Simulation summary

r2SCAN+rVV10 predicts that a free-standing (011) film of 8 cation layers cut from monoclinic (P21/c) Hf0.5Zr0.5O2 (Hf and Zr in alternate planes, with 3 × (O added as a peroxide) on each face per 38 Å² cell) (remark: not checked against measurements) has a surface energy (mean of both faces, relative to the crystal and free O2 at 0 K) of 2.5 J/m2, an energy relative to the bulk monoclinic (P21/c) phase and free O2 at 0 K of 720.8 meV per cation, an energy change from the bare film (per O added as a peroxide, taking up O2, negative if favorable) of 0.445 eV, a magnitude of the difference between its faces' vacuum levels of 0.79 eV and a change in ionisation energy from the bare film (from the bulk band edge, mean of both faces) of 1.77 eV.